* In₂Se₂TeS (Cm), SL with (m, n) = (1, 1): DFT (r2SCAN) mean S–neighbor distance (4 nearest neighbors) 2.831 Å, mean Te–neighbor distance (4 nearest neighbors) 2.954 Å